Computed values

crystal & symmetry & theory & result \\
\hline
trigonal YAgS$_2$ & P3m1 & PET-OMAD-S (machine-learned potential) & G$_{Hill}$ 21.36 GPa; E$_{Hill}$ 58.10 GPa; c$_{11}$ 112.8 GPa; c$_{12}$ 48.70 GPa; c$_{13}$ 50.85 GPa; c$_{33}$ 98.72 GPa \\
trigonal W$_3$VN$_4$ & P3m1 & PBEsol & ρ 12.11 g/cm³; average distance from each atom to its closest neighbor 1.934 angstrom; unit-cell parameter a 2.925 angstrom; lattice parameter c 12.18 angstrom; avg. NN distance at the V site (4 neighbors) 1.867 angstrom \\